Calculated properties

α-cristobalite SiO2(101) with 4.9 single silanols per nm², band of the bend of OH bonded to Si (mixed with the Si-O stretch of OH bonded to Si; the 2nd highest in wavenumber of 3 such; one mode per cell) at the reacting site before the step Sn-O-H* + HfCl4 → Sn-O-HfCl3* + HCl (earlier: SnCl4 binds at O-H and loses Cl as HCl, then H2O replaces the grafted group's Cl with OH, releasing HCl (three times)), 1.6 nm² cell / r2SCAN+rVV10 / participation of the named motion in the band 62 %